Computed values

Calculations on the point defect V_Nb^{0} in Pt6CrNb [P4/mmm] (supercell size: 32 atoms, reference: pure elements) with HSE06 (remark: doubtful: it includes the strain energy of another functional's geometry) yield an E_form of 4.25 eV.